[r2SCAN+rVV10] low-density amorphous form of SiO2, one H2O molecule, static structure, most stable location in one simulation box, center-to-nearest-atom distance in undisturbed glass: 2.82 Å, shortest contact: H···O 2.32 Å (remark: the glass is a bond-switching model): atoms-in-molecules (AIM) net molecular charge = 0.00 e, length of the molecule's longest bond = 0.967 Å, largest single-atom displacement of the glass network = 0.08 Å, distortion energy of the glass matrix = 0.05 eV
[r2SCAN+rVV10] OSG network (SiCOH) of composition Si27C18O45H54 with 1.5 silicon atoms per CH3 group, one CO molecule, static structure, most stable location in one simulation box, center-to-nearest-atom distance in undisturbed glass: 2.77 Å, shortest contact: C···H 2.60 Å (remark: the glass is a bond-switching model): atoms-in-molecules (AIM) net molecular charge = -0.01 e, molecular bond length d = 1.136 Å, largest single-atom displacement of the glass network = 0.30 Å, distortion energy of the glass matrix = 0.02 eV